Crystal & Symmetry & Method & Volume [Å³ per atom] \\
\hline
Lu1 P1 Se1 Zr1 & R3m, rhombohedral & PBEsol & 19.9 \\